Calculated properties

1. Si(111), with one H on each top Si atom, band of the umbrella of CH3 bonded to N (mixed with the antisymmetric deformation of CH3 bonded to N; 3 modes per cell) at the reacting site after the step Si-H* + Hf(NEtMe)4 → Si-Hf(NEtMe)3* + HNEtMe, 1.2 nm² cell: PBEsol (remark: the product may have lower forms) intensity-weighted mean harmonic frequency 1379 cm^-1